r2SCAN+rVV10 gives Sr incorporated on the B sublattice (SrB) in hexagonal BN a Sr–N nearest-neighbour bond length for charge +1 of 2.42 Å, an off-centre displacement of the Sr atom at charge +1 of 1.39 Å, a Sr–N nearest-neighbour bond length for charge 0 of 2.32 Å, an off-centre displacement of the Sr atom at charge 0 of 1.24 Å, a Sr–N nearest-neighbour bond length for charge -1 of 2.27 Å and an off-centre displacement of the Sr atom at charge -1 of 1.23 Å.

DD-RSH-CAM predicts that Sr incorporated on the Al sublattice (SrAl) in AlN has a Sr–N nearest-neighbour bond length for charge -1 of 2.28 Å and an off-centre displacement of the Sr atom at charge -1 of 0.01 Å.

DD-RSH-CAM gives Sr on Si's site in beta-Si3N4 in P63/m (remark: this charge state isn't settled) a Sr–N nearest-neighbour bond length for charge -2 of 2.33 Å and an off-centre displacement of the Sr atom at charge -2 of 2.23 Å.